{"formula": "elementary step SiF* → F* + Si* on the Si-terminated NiSi2(111) slab", "xc": "RPBE//rev-vdW-DF2", "activation energy from the adsorbed reactant [eV]": 0.52}
{"formula": "the reaction CH2CH* → C2H2* + H* on Si-terminated C49-TiSi2(021) (axes a < c < b)", "xc": "r2SCAN+rVV10//rev-vdW-DF2", "remark": "the same calculation in rev-vdW-DF2 missed its lab check", "activation energy from the adsorbed reactant [eV]": 0.78}